Crystal & Space group & Method & Remark & Result \\
\hline
triclinic Al1 As2 Li3 Mo2 O14 & P$\bar{1}$ & r²SCAN & - & hole mass m$_h$ at 4° off the b-axis 2.0 m₀; hole eff. mass (9° from bc-plane normal) 12 m₀; hole effective mass m$_h$* at 11° from [001] 23 m₀ \\
triclinic N2 O1 Zr2 & P1 & r²SCAN & - & density-of-states mass of conduction electrons 0.72 m₀; CB effective density of states at room temperature 1.5e+19 cm^-3; energy difference between the first and second conduction bands 0.63 eV; hole effective mass 1.7 m₀; hole DOS mass m$_{dh}$ 2.0 m₀; effective DOS N$_v$ (T = 300 K) 7.3e+19 cm^-3 \\
trigonal Ag1 Ga1 P2 Se6 & P$\bar{3}$1c & r2SCAN+rVV10 & - & d$_{NN}$(P–Se) 2.20 Å; d$_{NN}$(Ga–Se) 2.62 Å; d$_{NN}$(Ag–Se) 2.85 Å \\
orthorhombic Al3 Cu2 Ni1 Y2 Zr1 & Amm2 & r²SCAN & - & volume-specific absorption cross-section σ$_{abs}$/V of a small sphere in H₂O (400–700 nm) 16 μm²/μm³; volume-specific absorption cross-section σ$_{abs}$/V of a small sphere in H₂O (700–1350 nm) 5.9 μm²/μm³ \\
tetragonal Cr1 Rh2 Sc1 & P4/mmm & r²SCAN & - & reflectance at a wavelength of 450 nm 49 %; reflectance at a wavelength of 550 nm 58 %; reflectance at a wavelength of 633 nm 58 %; reflectance at a wavelength of 650 nm 58 % \\
Zr3Te & P4/mmm & r²SCAN & - & formation energy from the elements -0.48 eV atom⁻¹ \\
rhombohedral Bi2 Co1 O6 Ti1 & R3 & r2SCAN+U & - & average Bader charge of Bi 1.96 e; average Bader charge of Co 1.41 e; average Bader charge of Ti 2.34 e; average Bader charge of O -1.28 e \\
monoclinic Ba1 Cu2 Mg2 & C2/m & r²SCAN & metallic, and in good metals electrons carry most of the heat & bulk modulus divided by modulus of rigidity 1.84; longitudinal elastic wave velocity (v$_l$) 3.74 km s⁻¹; speed of sound (transverse waves) 2.10 km s⁻¹; average acoustic velocity 2.33 km s⁻¹; Debye temperature (Θ$_D$) 239 K; amorphous limit of the lattice thermal conductivity 0.52 W m⁻¹ K⁻¹ \\
orthorhombic Be1 Pt1 Si1 & Pnma & r²SCAN & - & atomic volume 13.2 A^3/atom \\
RbKFeCl4 & P21 & r2SCAN+U+rVV10 & - & m$_h$* along b 12 m₀; m$_h$* (∥ a) 18 m₀ \\
tetragonal Fe1 Pd5 S1 & P4/mmm & r²SCAN & - & plasma frequency 2.50 eV; r.m.s. Fermi speed 2.79 ×10⁵ m/s; ρ·λ 24.6 ×10⁻¹⁶ Ω m²; ħω_p,min 2.06 eV; maximum Drude plasma frequency 2.69 eV; product of bulk resistivity and mean free path (ρ$_{0λ}$) along the optimal axis 20.8 ×10⁻¹⁶ Ω m² \\
monoclinic Au1 Bi1 Pd4 & C2/m & r²SCAN & - & ρλ product along the least favorable axis 18.2 ×10⁻¹⁶ Ω m² \\